An ordered monolayer of the thiol C18H38S (R-SH → RS* + ½ H2, R = octadecyl) on bare tetragonal W$_{2}$N(001), of the β-Mo$_{2}$N type (packing density 3.64 molecules/nm², 2 per supercell) was studied in BEEF-vdW on rev-vdW-DF2 geometries (remark: this kind of calculation missed its lab check; such changes were mostly too negative), where its work function shift relative to the uncoated surface equals -0.57 eV.